Simulation summary

- a (001) superlattice of perovskite SrTiO3 and CaTiO3, 1 and 3 cation planes in turn, stress-free, space group Pmc21, pseudocubic axes a ≤ b: PBEsol on r2SCAN+rVV10 geometries (remark: not checked against measurements) average BEC of Sr along a 2.53 e, mean Born charge of strontium in the b direction 2.53 e, mean cc component of the Born effective charge tensor of Sr 2.52 e, average BEC of Ca along a 2.47 e, mean Born charge of calcium in the b direction 2.47 e, mean cc component of the Born effective charge tensor of Ca 2.42 e
- SrTiO₃ (perovskite, 8 f.u. cell, 4 Ca in place of Sr, 4 Hf in place of Ti), one quasi-random cell, stress-free, space group P1, pseudocubic axes a ≤ b ≤ c: PBEsol on r2SCAN+rVV10 geometries (remark: not checked against measurements) average BEC of Sr along a 2.48 e, mean Born charge of strontium in the b direction 2.49 e, mean cc component of the Born effective charge tensor of Sr 2.58 e, average BEC of Ca along a 2.50 e, mean Born charge of calcium in the b direction 2.53 e, mean cc component of the Born effective charge tensor of Ca 2.43 e
- defective SrZrO₃ in the perovskite structure with 1 O vacancy and 1 Zr-site Ca per 8 f.u., lowest arrangement found, stress-free, space group P1, pseudocubic axes a ≤ b ≤ c: PBEsol on r2SCAN+rVV10 geometries (remark: not checked against measurements) average BEC of Sr along a 2.59 e, mean Born charge of strontium in the b direction 2.41 e, mean cc component of the Born effective charge tensor of Sr 2.43 e, average BEC of Zr along a 5.45 e, mean Born charge of zirconium in the b direction 5.66 e, mean cc component of the Born effective charge tensor of Zr 5.67 e
- perovskite SrHfO₃ with 2 Hf replaced by Sn in a supercell of 8 formula units, one quasi-random cell, stress-free, space group P21/m, pseudocubic axes a ≤ b ≤ c: PBEsol on r2SCAN+rVV10 geometries (remark: not checked against measurements) average BEC of Sr along a 2.47 e, mean Born charge of strontium in the b direction 2.54 e, mean cc component of the Born effective charge tensor of Sr 2.53 e, average BEC of Sn along a 4.37 e, mean Born charge of tin in the b direction 4.44 e, mean cc component of the Born effective charge tensor of Sn 4.50 e